DFT results

optB88-vdW//rev-vdW-DF2 run on CHCCHO* → CHCCH* + O* on Cu(111) (remark: not checked against measurements) finished: reaction energy for separately adsorbed reactants and products = 0.72 eV
PBEsol run on tetragonal (P42/nmc) phase of HfO2 doped with Be on 3.12% of cation sites, with 1.56% of the O sites vacant for charge compensation, polar-phase (001) in-plane lattice, ε_∥ = 0%, this phase in its lowest-energy epitaxial orientation, single quasirandom Hf31BeO63 supercell (remark: the same calculation in r2SCAN+rVV10 missed its lab check; the tetragonal cell is distorted, and is tetragonal only on average) finished: ε_r^S (static, mean) = 34.0, out-of-plane static permittivity at fixed strain, fourfold axis in plane = 37.2, smallest principal static relative permittivity, strain-clamped = 20.5, intermediate principal value of the clamped static dielectric tensor = 37.2, largest eigenvalue of the static dielectric tensor at fixed strain = 44.3
rev-vdW-DF2 run on SiH adsorbed on Mo(110) precovered with 6.2 Br per nm², 1.12 nm² cell finished: shortest Si–Mo bond length between adsorbate and surface = 2.45 Å, adsorbate Si–H bond length = 1.50 Å
rev-vdW-DF2 run on β-Si3N4(0001) with 6.0 NH2 and 6.0 NH per nm², band of the Mo-F stretch of F bonded to Mo (2 modes per cell) at the reacting site after the step N-MoF5* + N2H4 → N-MoF4(NHNH2)* + HF (earlier: MoF6 binds at N-H and loses F as HF; one surface proton had also moved), 1.5 nm² cell (remark: the product may have lower forms) finished: mean length of the bonds involved in the stretch = 1.957 Å
r2SCAN+rVV10//rev-vdW-DF2 run on Al(CH3CH(CH2)CH3)2F adsorbed on Al-terminated Al3Ti(110) (remark: the same calculation in rev-vdW-DF2 missed its lab check on binding energies; some starts fell apart, so it may be short-lived) finished: harmonic ΔG_ads at 200 °C, 10 Pa = -0.32 eV, harmonic ΔG_ads at 300 °C, 10 Pa = -0.03 eV, harmonic ΔG_ads at 400 °C, 10 Pa = 0.27 eV
ωB97M-V//ωB97X-D3(BJ) run on gaseous LaOBr, name: bromooxolanthanum (remark: not checked against measurements) finished: VIE = 9.08 eV, adiabatic IP = 8.93 eV, EA_vert = 0.91 eV, electron affinity (adiabatic) = 0.94 eV, vertical detachment energy (VDE) of the anion = 1.03 eV
LAK on r2SCAN geometries run on InGaZnO4 (amorphous, low density, 5.53 g/cm³), Zn atom (neighbours O at 1.97, 1.99 and 2.02 Å; H at 1.63 Å; nearest metal Zn at 2.77 Å; 1.63 Å from the defect) at interstitial H (charge -1; as H on metal; nearest metals Zn at 1.6 Å, Zn at 1.7 Å, In at 2.3 Å, Ga at 3.3 Å and Zn at 3.5 Å) (remark: such values missed their lab check; a learned potential made the glass; usually not the lowest form at this charge; the sign means little, as η is near 1) finished: ⁶⁷Zn quadrupole coupling constant (C_Q) = -11.3 MHz, EFG tensor asymmetry = 0.99
ωB97M-V//ωB97X-D3(BJ) run on gaseous CF3CFCF2CF3 (remark: not checked against measurements) finished: adiabatic IP (cation undergoes rearrangement) = 9.36 eV